{"compound": "hydroxylated α-cristobalite SiO2(101) with 4.9 single silanols per nm²", "system": "reaction O-Sb(NMe2)2* + H2O + H2O → O-Sb(NMe2)(OH)* + HNMe2 + H2O (co-reactant's ligand exchange; following O-H* + Sb(NMe2)3 → O-Sb(NMe2)2* + HNMe2; the grafted Sb is bonded to one O of the surface), surface cell area 1.63 nm²", "method": "RPBE//r²SCAN+rVV10", "remark": "not checked against measurements", "co-adsorption energy of both molecules before reaction (negative if bound) [eV]": -0.60, "reaction energy (from the separated reactants to the separated products) [eV]": -0.61, "reaction energy (from the separated reactants to the separated products, at the best site found) [eV]": -0.73, "reaction energy (from the separated reactants to the adsorbed products, before desorption) [eV]": -0.34, "desorption energy of both gaseous products [eV]": -0.27}